DFT results

Q: What does r²SCAN give for the (0001) surface of Mg3Hf3Zr (P63/m) (9.9 Å film)?
A: The calculated energy gap is 0.00 eV.

Q: What does r²SCAN give for a Zn atom occupying an In lattice site (site 2 of 4) in AuInSn (Cm) (1 in 12)?
A: The density of states within about 0.4 eV of the Fermi energy is 0.352 states/eV per atom.

Q: What does r2SCAN+SOC give for neutral Sn on the Pd site in LaPdAuSn₂ (P4/nmm) (30-atom cell)?
A: The density of states within about 0.4 eV of the Fermi energy is 0.379 states/eV per atom.

Q: What does PBEsol give for a neutral In interstitial in Ca2RhIn3 (P63/mmc) (36-atom cell, from the pure elements) (remark: doubtful: a label or description may not fit the structure that was computed)?
A: The E_f is 1.70 eV.

Q: What does EAM (force field) give for Ta₃WMo₂ (P4/mmm)?
A: The modulus of rigidity (Hill average) is 91.97 GPa, the polycrystalline Young's modulus (Hill) is 242.9 GPa, the elastic stiffness c11 is 324.7 GPa, the elastic stiffness c12 is 174.8 GPa, the elastic stiffness c13 is 175.5 GPa and the elastic stiffness c33 is 325.7 GPa.

Task: estimate the r²SCAN result for neutral Sn on the In site in Ag₈In₂Sn (P-1) (33-atom cell, from the pure elements).
Answer: E_f 0.38 eV

Task: estimate the r²SCAN result for a Sb atom occupying a Si lattice site (site 2 of 2) in Ti₅Si₄ (P4₁2₁2) (1 in 16).
Answer: length of lattice vector a 6.727 Å, cell length c 12.22 Å, ⟨d⟩ from the doped site to its 9 NNs 2.754 Å and relative variation of the volume per atom 1.746 %

Task: estimate the vdW-DF-cx result for HfZr2N (R-3m).
Answer: density of states within about 0.4 eV of the Fermi energy 0.977 states/eV per atom

Q: What does optPBE-vdW give for Sr₂Cu₄SnGe₃ (P-4m2)?
A: The density of states within about 0.4 eV of the Fermi energy is 0.410 states/eV per atom.

Q: What does HISS give for La₂CuSi(11-20) surface (R3m) (6.3 Å film)?
A: The density of states within about 0.2 eV of the Fermi energy is 0.644 states/eV per atom.

Task: estimate the r2SCAN+SOC result for La substituting for Y in Y2PdGa (Fm-3m) (1 in 16).
Answer: substitution energy E_sub 0.38 eV

Task: estimate the r²SCAN result for a Br atom occupying an O lattice site (site 2 of 5) in Li₄MoO₅ (P-1) (1 in 20) (remark: doubtful: differences from other cells or methods may come from unequal k-meshes, smearings or other settings).
Answer: highest spin magnetic moment among all atomic sites 0.549 Bohr magnetons

Q: What does PBEsol give for a neutral In monovacancy (next to 2 As and 2 P) in In₅N₂PAs₂ (Imm2) (30-atom cell, from the pure elements)?
A: The E_f is 2.68 eV.

Q: What does r2SCAN+rVV10 give for Bi substituting for Te in Sc2Se2Te (Immm) (1 in 9)?
A: The substitution energy E_sub is 2.07 eV.

Q: What does PBEsol give for a neutral O monovacancy (next to 1 Hf and 2 Sn) in HfSnO₄ (I-4m2) (30-atom cell, from the pure elements)?
A: The E_f is 4.41 eV.

Task: estimate the PET-OMAD-S (machine-learned potential) result for Ba₄N₂HBr (R-3m).
Answer: lowest zone-center optical phonon frequency (negative if imaginary) 25.56 1/cm